Simulation summary

According to r2SCAN molecular dynamics, the recoil ejection of NH2 from the surface of aminated monoclinic HfO2(001), with 3.8 bridging NH2 and 3.8 bridging OH per nm² (single trajectory, recoil energy 5.858 eV, whole NH2 group kicked along the outward surface normal, 2 N–Hf bonds to the surface, group's N atom 0.82 Å below the topmost atom, 1.06 nm² cell, 0 K) has a peak force opposing NH2 ejection of 3.23 eV/Å, a Δz of NH2 at F_max of 0.780 Å, a NH2 desorption angle, measured from the normal as it comes clear of 30 deg, an E∥ of NH2 as it clears the surface of 0.15 eV, a rotational and vibrational kinetic energy of NH2 on leaving the surface of 0.04 eV and a substrate kinetic energy as NH2 escapes from the surface of 0.25 eV.